Computed values

Compound & Case & Functional & Remark & Reaction energy per molecule (from the uncoated surface and the gas, negative if favourable) [eV] \\
\hline
unpassivated (110) face of rutile-structured TiO2 & ordered monolayer of the amine C18H39N (R-NH2 → RNH2*, R = octadecyl), areal density 5.23 nm⁻², 2-molecule supercell & optB88-vdW on rev-vdW-DF2 geometries & not checked against measurements; sensitive to the slab's thickness; not every molecule is bonded to the surface & -3.13 \\